| crystal | symmetry | system | theory | remark | result |
|---|---|---|---|---|---|
| uncovered Mo(110) compared with a NH2/NH3 (3:1)-terminated AlN(0001) surface, one group per top Al atom | - | initial uptake of MoCl5 after the inhibitor butanal (100 Pa; a full layer wherever it stays), partial pressure of the precursor: 10 Pa | transition-state theory on rev-vdW-DF2//r2SCAN+rVV10 (no better than guessing on published processes) | this method missed its lab check on sticking probabilities; first steps on ideal surfaces, not a film's selectivity; the limits are for a further step that takes 1 s or no time; this approach missed its lab check on selectivity; uptake on AlN is rough; uptake on Mo(110) is rough | lower bound on the uptake rate on Mo(110) relative to that on AlN at 400 °C, as log10 -4.4; lower bound on the uptake rate on Mo(110) relative to that on AlN at 550 °C, as log10 -6.0; upper limit of the log10 uptake-rate ratio Mo(110)/AlN at 400 °C -0.7; upper limit of the log10 uptake-rate ratio Mo(110)/AlN at 550 °C -0.5 |
| an isolated pair of neutral Cr and Tl atoms | - | lowest electronic state found, positive if the Tl end is positive | scalar-relativistic r2SCAN | - | dipole moment μ at an interatomic distance of 2.2 Å -1.33 D; dipole moment μ at an interatomic distance of 2.4 Å -0.09 D; dipole moment μ at an interatomic distance of 2.6 Å -0.27 D |
| P21/c monoclinic phase of HfO2 with Al dopants at 6.25% of cation sites and charge-neutralizing O vacancies at 1.56% of sites | - | lattice-matched to the polar phase's (001) plane under -2% biaxial strain, own minimum-energy orientation, cation disorder from a single Hf30Al2O63 SQS | r2SCAN+rVV10 | not checked against measurements | minimum pseudocubic lattice parameter 4.898 Å; length of the middle pseudocubic axis 5.118 Å; max(apc, bpc, cpc) 5.320 Å |
| MoS2 (2H polytype, P63/mmc) containing 7.7×10²⁰ Ta atoms per cm³ on 4.17% of its Mo lattice sites | - | ordered uncharged dopants in a bulk layered crystal, r2SCAN+rVV10-optimized lattice of the undoped material, spin-orbit effects ignored | HSE06 on r2SCAN+rVV10 geometries | this method missed its lab check | computed carrier-induced bandgap shift at matched hole density (undoped host, uniform neutralising background) -0.056 eV; hole optical mass in the jellium-doped pure host at equal carrier density 0.774 m0; unscreened Drude plasma frequency of the pure host with equivalent jellium-compensated hole doping 1.17 eV |
| gas-phase reaction Rh(MeCp)(C4H6) → Rh(MeCp) + butadiene | - | C4H6: butadiene | ωB97M-V//PBE0-D3(BJ) | not checked against measurements; unsure, as CCSD(T) disagrees | BDE at 298 K 310.6 kJ mol⁻¹; ΔG (298 K, 1 bar) 247 kJ mol⁻¹; ΔG (500 K, 1 bar) 203 kJ mol⁻¹; ΔG (700 K, 1 bar) 160 kJ mol⁻¹ |
| clean monoclinic HfO2(-111) surface | - | surface Hf atom (bonded to 6 O and H; 1.1 Å below the adsorbate-free surface's top heavy atom) beside intact adsorbed B2H6, surface coverage 0.76 nm⁻² | PBEsol ΔSCF on r2SCAN+rVV10 geometries | its lab check passed, but had no case like this; its calibration, in a metal, may not carry over; at best metastable, as a reacted form is lower; less sure for a transition metal in a compound | hafnium 4f7/2 ionisation energy referred to the adsorbate-free surface's vacuum level after calibration against a single measured line 21.44 eV |
| wurtzite GaN containing 4.17 at.% boron relative to total cations | - | (0001)-oriented film at -2% biaxial strain, single Ga46B2N48 special quasirandom structure | r2SCAN+rVV10 | - | cell volume per cation 21.40 Å3; lattice constant ratio (c/a) 1.679; average internal parameter u 0.3716; mean of the two in-plane normal stresses (positive in tension) -10.0 GPa |
| freestanding (11-20)-oriented film of wurtzite GaN (P63mc, 3 cation layers thick) | - | zero adsorbate coverage | HSE06 on r2SCAN+rVV10 geometries | this method missed its lab check; the k-mesh can miss a band edge | E_vac − E_VBM(bulk) averaged over both surfaces 6.24 eV |
| the reaction CH3NCH(O)O* → CH3NCHO* + O* on Cu(111) | - | - | RPBE//rev-vdW-DF2 | - | energy barrier for the surface reaction from the adsorbed initial state 0.12 eV |
| 4H-SiC | P63mc | W on Si's site, on the 2a site with 4 C neighbours at a mean 1.88 Å | hybrid DFT (HSE06) | - | zero-phonon line for hole capture in charge state 0 1.68 eV; Franck-Condon shift dFC for capture of a hole by a center of charge 0 0.34 eV; average phonon energy ⟨ħω⟩ for hole trapping at a defect of charge 0 91 meV; lower bound on the Huang–Rhys factor S for hole capture in charge state 0 3.8; classical hole capture barrier from the configuration coordinate diagram (initial charge 0) 1.31 eV; PL peak position for radiative hole capture by the 0 charge state 1.34 eV |
| a 3-atom Co cluster on TiN(111), with a full layer of NH in the places of the next N | - | unreacted with the surface | RPBE | the same calculation in r2SCAN+rVV10 missed its lab check; an idealized termination | energy of the heaped or upright form less the flat-lying form 2.23 eV |
| α-cristobalite SiO2(101) surface with 4.9 single silanol groups per nm² | - | band of the Si-O stretch of O bonded to Hf and Si (mixed with the Hf-O stretch of O bonded to Hf and Si; one mode per cell) at the reacting site before the step O-HfCl3* + H2S → O-HfCl2(SH)* + HCl (earlier: HfCl4 binds at O-H and loses Cl as HCl), in-plane cell area of 1.6 nm² | DFT (PBEsol) | not checked against measurements; rough, from few k-points | IR intensity per cell summed over both in-plane directions 240 km/mol |
| Ge | - | interstitial Al atom, +1 charge state, excluding phonon scattering by free carriers | r2SCAN + T-matrix and Boltzmann transport | this method missed its lab check on dopants that give free carriers | kL (300 K, defect conc. 1e17 cm⁻³) 60.3 W m⁻¹ K⁻¹; κ_lat(300 K) at a defect concentration of 1×10¹⁸ cm⁻³ 59.8 W m⁻¹ K⁻¹; phononic thermal conductivity at 300 K with 1 × 10¹⁹ defects per cubic centimetre 55.8 W m⁻¹ K⁻¹; lattice contribution to the thermal conductivity at 300 K with 1 × 10²⁰ defects per cm³ 40.1 W m⁻¹ K⁻¹; phonon thermal conductivity at 300 K and a defect density of 1 × 10²¹ cm⁻³ 19.7 W m⁻¹ K⁻¹ |
| interstitial hydrogen in low-density amorphous InGaZnO4 (4.75 g/cm³) | - | mean value for oxygen positions surrounded by 2 In, 1 Ga and 1 Zn | DFT (r2SCAN) | a learned potential made the glass; not checked against measurements | energy referenced to the average over O sites, charge +1 0.20 eV |
| bare W(110) | - | C atom (in C6H15O3Si; bonded to 2 H, O and C; C-O 1.43 Å, C-C 1.51 Å) of reacted Si(OEt)4 (split into C6H15O3Si (on W) and C2H5O (on W)), coverage 0.88 per nm² | PBEsol ΔSCF on r2SCAN+rVV10 geometries | its lab check passed, but had no case like this; other products may be lower; the hole is probably overscreened in this small cell | C 1s core-level binding energy relative to EF (calibrated against one experimental peak) 286.46 eV |
| amorphous Al2O3 on amorphous InGa3Zn2O8 | - | mean line of the regular O atoms inside the amorphous Al2O3 in a stack | r2SCAN ΔSCF on HSE06 geometries | one small model of the interface; includes this model's interface dipole | EB(O 1s) with respect to the VBM of a-InGa3Zn2O8, calibrated with a single experimental peak 529.07 eV |